Simulation summary

crystal; symmetry; functional; reflectance (450 nm) [%]; reflectance (550 nm) [%]; reflectance (633 nm) [%]; reflectance (650 nm) [%]
CaBi2; I41/amd; r2SCAN+rVV10; 56; 62; 64; 63